* MgMo4Ir5 (P4/mmm), (101) surface, 11.0 Å film: hybrid DFT (HSE06) work function φ 4.25 eV
* intermetallic TiNb2Sn (No. 131), neutral vacancy on the Ti sublattice, periodic cell with 32 atoms: DFT (r2SCAN) (remark: doubtful: the average over energy may be far from the value at the Fermi level itself, and can even change the other way) near-Fermi-level density of states (DOS, window half-width ≈ 0.4 eV) 1.095 states/eV per atom
* AgZnPO4 (No. 82): DFT (PBEsol) incompressibility 81 GPa
* BaMgAsH (No. 156), Ge dopant on an As site, 1/9 substitution: DFT (PBEsol) M_tot per cell 1 μB, largest on-site spin moment 0.313 μB
* A15 Ta3Si (No. 223): PET-OMat-S (machine-learned potential) incompressibility 195 GPa
* In5GaN3PAs2 (No. 8): PET-OMAD-S (machine-learned potential) ΔE_f 0.02 eV/atom
* intermetallic Ca2YCu2 (No. 127), neutral interstitial O atom, periodic cell with 30 atoms: DFT (r2SCAN) near-Fermi-level density of states (DOS, window half-width ≈ 0.4 eV) 0.643 states/eV per atom
* intermetallic Cu3Al4 (No. 160): hybrid DFT (HSE06) calculated band gap E_g 0.00 eV